DFT results

According to r2SCAN, HfMnPtRh (I-4m2) has a Pt 5d electron count per atom (filled states) of 8.9 and a band center ε_5d − EF of occupied Pt states of -4.29 eV.

According to r2SCAN, K2NpO6Pt (I4/mmm) has a Np 5f electron count per atom (filled states) of 3.6, a band center ε_5f − EF of occupied Np states of -2.97 eV, an O 2p electron count per atom (filled states) of 4.6 and a band center ε_2p − EF of occupied O states of -3.66 eV.

According to r2SCAN+rVV10, AgBiSe2 (Fdd2) has an Ag 4d electron count per atom (filled states) of 9.9, a centroid of the occupied Ag 4d PDOS (E_VBM = 0) of -3.48 eV, a Bi 6s electron count per atom (filled states) of 1.9, a centroid of the occupied Bi 6s PDOS (E_VBM = 0) of -10.90 eV, a Bi 6p electron count per atom (filled states) of 2.4 and a Se 4p electron count per atom (filled states) of 4.7.

At the r2SCAN level, Ca5N5Pa (C2/m) shows a Pa 6d electron count per atom (filled states) of 2.1, a centroid of the occupied Pa 6d PDOS (E_VBM = 0) of -2.21 eV, a Pa 5f electron count per atom (filled states) of 1.6, a centroid of the occupied Pa 5f PDOS (E_VBM = 0) of -1.07 eV, a N 2p electron count per atom (filled states) of 4.5 and a centroid of the occupied N 2p PDOS (E_VBM = 0) of -1.36 eV.